Within r2SCAN, LaAu2Li2 (No. 139) (-0.8% biaxial strain in the (001) plane) is found to have a mean density of states in a window of roughly ±0.2 eV centred on EF of 0.457 states/eV per atom, a total energy per atom referenced to zero strain of 0.846 meV atom⁻¹ and a mean in-plane stress σ∥ (positive = tensile) of -0.716 GPa.